DFT results

1. LaY2Ni4Zn2 [C2/m, no. 12], (010) slab, 6.2-Å-thick slab: DFT (r2SCAN) E_vac − EF 3.4 eV